* amorphous oxide of Ga and Zn in the atomic ratio 1:5, Ga atom (neighbours O at 1.82, 1.85, 1.90 and 1.92 Å; nearest metal Zn at 2.82 Å; 4.59 Å from the defect) at an O vacancy holding one H (charge 0; as H on metal; the missing O was bonded to 4 Zn; nearest metals Zn at 1.9 Å, Zn at 1.9 Å, Zn at 1.9 Å, Zn at 2.7 Å and Zn at 2.9 Å): HSE06 on r²SCAN geometries (remark: a learned potential made the glass; it may ionize in a larger cell; this form is never the stable one in HSE06) atomic s spin population ρ<sub>s</sub> in the PAW sphere 0.002 electrons, p-orbital spin population in the atom's PAW sphere 0.002 electrons, d spin density integrated over the atom's PAW sphere 0.000 electrons
* anti-NiAs-type rhodium monoboride, r2SCAN structure: r²SCAN + spin-orbit coupling Sharvin conductance per unit area through the (0001) plane 0.483 ×10¹⁵ S/m², Sharvin conductance per unit area through the (10-10) plane 0.348 ×10¹⁵ S/m², Sharvin conductance per unit area through the (11-20) plane 0.355 ×10¹⁵ S/m², Sharvin conductance per unit area through the (10-11) plane 0.417 ×10¹⁵ S/m²
* reaction 3 Ir(acac)3(g) + 5/3 Si3H8(g) → Ir3Si5(s) + 9/2 CH3CHCH2(g) + 9 CH2CO(g) + 9/2 C2H4(g) + 9/2 CO2(g) + 20/3 H2(g), acac: acetylacetonate: RPBE//rev-vdW-DF2 (remark: this method missed its lab check, putting depositions too far uphill) electronic contribution to the reaction energy 3.41 eV, reaction free energy at 200 °C with each gas at 1 bar -16.59 eV, reaction free energy at 300 °C with each gas at 1 bar -20.31 eV, reaction free energy at 400 °C with each gas at 1 bar -24.00 eV
* ferroelectric lithium metatantalate (space group R3c), interstitial As atom: DD-RSH-CAM d<sub>min</sub>(As–O), q = +5 1.82 angstrom, d<sub>min</sub>(As–O), q = -1 1.94 angstrom, d<sub>min</sub>(As–Li), q = -3 2.29 angstrom
* gas-phase reaction Lu(NMe2)3 → Lu(NMe2)2 + NMe2: r²SCAN-D4//PBE0-D3(BJ) (remark: not checked against measurements) ΔH<sub>diss</sub>(298 K) of the bond 312.6 kJ mol⁻¹
* amorphous oxide of In and Zn in the atomic ratio 1:3, O atom (neighbours In at 2.13 Å (which has 6 O), In at 2.15 Å (6 O), In at 2.16 Å (6 O), Zn at 2.28 Å (3 O); 3.62 Å from the defect) at an O vacancy (charge 0; the missing O was bonded to 1 In and 3 Zn; nearest metals Zn at 1.7 Å, Zn at 1.9 Å, In at 2.2 Å, Zn at 2.4 Å and Zn at 3.1 Å), 1 eV broadening, energy scale calibrated to ZnO's measured peak: r²SCAN with a full core hole (remark: not checked against measurements; a learned potential made the glass; it may ionize in a larger cell) X-ray absorption cross-section σ at O K-edge peak 1 of 3 1.04 Mb, O K-edge XAS peak cross-section (peak 2 of 3) 0.84 Mb, O K-edge XANES intensity at the top of peak 3 of 3 (as a cross section) 0.35 Mb
* HfI<sub>4</sub>/m-HfO<sub>2</sub>(-111) adsorption system, fluorinated surface with 18.3 fluorine atoms/nm², coverage 0.76 per nm², intact: r²SCAN+rVV10 (remark: the surface is metastable, as it has a lower form; at best metastable, as a reacted form is lower in r2SCAN+rVV10; a bond of the surface opens) deformation energy of the surface 1.94 eV, molecular deformation energy on adsorption 1.56 eV, E<sub>int</sub> between the deformed adsorbate and surface -4.50 eV, nonlocal correlation contribution to the adsorption energy (dispersion) -0.77 eV, ΔZPE_ads 0.02 eV, largest harmonic wavenumber of the adsorbed species 222 cm-1
* the gas-phase dissociative electron attachment e⁻ + SnMe(NH2)3 → SnMe(NH2)2⁻ + NH2: B2GP-PLYP-D3(BJ)//ωB97X-D3(BJ) (remark: not checked against measurements) thermochemical onset at 0 K 1.32 eV
* monoclinic gallia, K atom occupying a Ga lattice site, on the 4i site with 6 O neighbours at a mean 2.00 Å: r²SCAN with HSE06 band edges (remark: a further charge may be stable) maximum stable charge state, q<sub>max</sub> 0.00 e
* gallium(III) arsenide, Al atom occupying a Ga lattice site, neutral: PBEsol (partly with r²SCAN force constants) + T-matrix and Boltzmann transport (remark: the same calculation in r2SCAN missed its lab check) defect concentration n<sub>d</sub> that lowers κ<sub>L</sub> by 10% at 300 K 9.1e+19 cm^-3
* cubic cobalt disilicide (space group Fm-3m), freestanding 0.61-nm-thick (111)-oriented thin film, 6 atomic layers, both faces Si-terminated and cut 0.77 Å above the next Co layer, with 8.2 F atoms/nm² adsorbed in an ordered layer on the top face: PBEsol on rescaled r²SCAN geometries (remark: this method missed its lab check on elements' work functions; may not be converged in k-points) mean work function φ (upper and lower surfaces) 5.52 eV
* AlH2(CH2CHCH2) adsorbed on Al/Ir-terminated IrAl(110): r²SCAN+rVV10//rev-vdW-DF2 (remark: the same calculation in rev-vdW-DF2 missed its lab check on binding energies; a bond is so stretched that an adsorbate may be little more than its pieces) ΔG of adsorption at 200 °C and a pressure of 10 Pa, harmonic adsorbate model -2.94 eV, ΔG of adsorption at 300 °C and a pressure of 10 Pa, harmonic adsorbate model -2.68 eV, ΔG of adsorption at 400 °C and a pressure of 10 Pa, harmonic adsorbate model -2.42 eV
* polar orthorhombic (Pca21) Hf0.5Zr0.5O2 with Ca on 3.12% of the cation sites and compensating vacancies on 1.56% of the O sites, (111) film at -2% biaxial strain, one quasi-random Zr16Hf15CaO63 cell, uniform polarization reversal with oxygen crossing the cation planes, through Pbcm: HSE06 on r²SCAN+rVV10 geometries calculated bandgap (at the transition state) 4.81 eV
* gas-phase dissociative ionization e⁻ + Ru(allyl)Cl(CO)2 → RuCl(CO)2 + allyl⁺ + 2 e⁻: PBE0-D3(BJ)//ωB97X-D3(BJ) (remark: not checked against measurements) thermochemical onset at 0 K 10.33 eV
* reaction Ni(EtCp)2* + H* → Ni(EtCp)* + EtCpH* on Si-terminated NiSi2(111), EtCpH: 1-ethylcyclopentadiene: rev-vdW-DF2 (remark: this method missed its lab check; the path may rise further; only an estimate, as no saddle converged) barrier height from the separately adsorbed reactants 1.18 eV
* aqueous Si(BH3⁻)(SiH3)(OH)-SiH3, before any attack on the bond shown by the dash: ωB97M-V/SMD//B3LYP-D4 (remark: continuum solvation is poor at so high a charge) bond order (Wiberg) of the Si–Si linkage to the departing fragment 0.94, IAO charge on the central Si atom 0.69 e, net atomic charge of the leaving Si from IAO population analysis 0.30 e, E<sub>HOMO</sub> -8.431 eV, E(LUMO) (may correspond to a diffuse state) 0.899 eV
* gas-phase dissociative ionization e⁻ + Ir(EtCp)(CO) → Ir(EtCp)⁺ + CO + 2 e⁻: B2GP-PLYP-D3(BJ)//ωB97X-D3(BJ) (remark: not checked against measurements; a ground state's spin is unsure) thermochemical onset at 0 K 9.25 eV
* NH<sub>3</sub>* → NH<sub>2</sub>* + H* on Mo(110) already carrying 10.7 × 10¹⁴ F adatoms/cm², 1.12 nm² cell: rev-vdW-DF2 (remark: the layer has a lower arrangement that the search missed; the barrier may be too high, as the path starts above the reactants' lowest state) r(N···H) of the scissile bond in the transition structure 1.35 angstrom, rigid-slab imaginary frequency at the first-order saddle point, given as a positive number 1282 cm-1, net QTAIM charge on the adsorbate in the transition state -0.20 e, E<sub>ZPE</sub>(TS) − E<sub>ZPE</sub>(IS) -0.18 eV
* aqueous half-reaction [MoO3F(H2O)]⁻ + H2O + e⁻ ⇌ [MoOF(OH)4]²⁻: ωB97M-V/C-PCM//B3LYP-D4 with no outer waters and a literature proton hydration energy (remark: the same calculation in ωB97M-V/SMD missed its lab check) standard half-cell reduction potential versus SHE -0.87 V
* a-HfO<sub>2</sub> between two TiN(001) contacts (5.2 extra O/nm²), O atom (bonded to 3 Hf at 2.01 to 2.29 Å; 4.2 Å into the amorphous HfO2 from the electrode's outer plane) in a stack: LAK ΔSCF on r²SCAN geometries (remark: atoms' shifts narrowly missed their lab check; one small model of the interface; the stack has a lower, rebuilt form; the oxide's binding energies are probably too high) O 1s XPS peak position in binding energy (E<sub>F</sub> = 0, calibrated to one measured peak) 530.35 eV
* the gas-phase dissociative ionization e⁻ + AlH(OSiMe3) → AlH⁺ + OSiMe3 + 2 e⁻: PBE0-D3(BJ)//ωB97X-D3(BJ) (remark: not checked against measurements) thermochemical onset at 0 K 12.38 eV
* elemental silicon, interstitial Y atom, charge +2, spin 1/2, about C3v symmetry, nucleus: Si with 4 Si at 2.35 to 2.36 Å, 4.55 Å from the atom with the most spin, mean of 3 alike: PBEsol on HSE06 geometries Voronoi atomic spin population ρ 0.005 electrons
* gas-phase dissociative ionization e⁻ + Sn(tBu)(NMe2)2 → Sn(NMe2)2⁺ + tBu + 2 e⁻: ωB97M-V//ωB97X-D3(BJ) (remark: not checked against measurements) thermochemical onset at 0 K 7.70 eV
* single gas-phase pair of neutral Nb and Ag atoms, lowest electronic state found, relative to the separate atoms: scalar-relativistic r²SCAN (remark: not checked against measurements) interaction energy ΔE<sub>int</sub> at 2.2 Å -0.438 eV, interaction energy ΔE<sub>int</sub> at 2.4 Å -1.217 eV